formula; symmetry; case; functional; result
Y3Ru2Pt; P4/mmm; -; PET-OMat-S (machine-learned potential); lowest optical phonon frequency at Γ (imaginary shown as negative) 61.79 cm⁻¹
GeSi5; P3m1; at 0.5 GPa; HSE06 hybrid DFT; computed direct gap Eg,dir 2.222 eV